Computed values

[DFT-r2SCAN] K₂Be₂Si₃O₉ (#14): heat of formation = -2.90 eV per atom
[DFT-r2SCAN] intermetallic Zr₅Zn₂ (#15): heat of formation = -0.13 eV per atom
[r2SCAN+U] RaV₂O₅ (radium vanadium oxide) (#59): heat of formation = -2.74 eV per atom
[r2SCAN+rVV10] K4AgBr6 (P4/mnc): heat of formation = -1.52 eV per atom
[r2SCAN+rVV10] C₁₀H₁₆Cl₆ (#15): heat of formation = -0.27 eV per atom
[DFT-r2SCAN] La₂ZrRh₄Sb₃ (lanthanum zirconium rhodium antimonide) (#115): heat of formation = -0.98 eV per atom
[DFT-r2SCAN] TlSr₂ScO₅ (thallium strontium scandium oxide) (#46): heat of formation = -2.67 eV per atom
[r2SCAN+rVV10] KNaAl₂Br₈ (potassium sodium aluminum bromide) (#148): heat of formation = -1.51 eV per atom
[DFT-r2SCAN] intermetallic Cu₅Zn₄Al (#123): heat of formation = -0.14 eV per atom
[DFT-r2SCAN] K2Ca3Si3O10 (C2/c): heat of formation = -3.06 eV per atom
[DFT-r2SCAN] intermetallic La₄CoAu₃ (#123): heat of formation = -0.61 eV per atom
[DFT-r2SCAN] intermetallic MnPtZnGa (#119): heat of formation = -0.46 eV per atom
[DFT-r2SCAN] intermetallic Y₃Rh₂Ir (#123): heat of formation = -0.88 eV per atom
[DFT-r2SCAN] Co3GaAl2 (P4/mmm): heat of formation = -0.42 eV per atom
[r2SCAN+rVV10] Cd₅ZnBr₁₂ (cadmium zinc bromide) (#12): heat of formation = -1.03 eV per atom
[DFT-r2SCAN] NiRh4Pt3 (I4/mmm): heat of formation = -0.03 eV per atom
[DFT-r2SCAN] intermetallic Co₅RhGa₆ (#65): heat of formation = -0.27 eV per atom
[DFT-r2SCAN] Tb₂PtAl₆Si₄ (terbium platinum aluminum silicide) (#166): heat of formation = -0.59 eV per atom
[r2SCAN+rVV10] Cs₃BaCe₂S₆ (cesium barium cerium sulfide) (#12): heat of formation = -2.03 eV per atom
[DFT-r2SCAN] MnAuS₂ (manganese gold sulfide) (#166): heat of formation = -0.61 eV per atom
[r2SCAN+U] RbKPuF₆ (rubidium potassium plutonium fluoride) (#163): heat of formation = -3.50 eV per atom
[DFT-r2SCAN] intermetallic Sc₄Au₃Ga (#166): heat of formation = -0.81 eV per atom
[DFT-r2SCAN] Cu₃Nb(PO₄)₄ (#6): heat of formation = -1.95 eV per atom
[r2SCAN+rVV10] Rb₂PaCl₄F₂ (#12): heat of formation = -2.83 eV per atom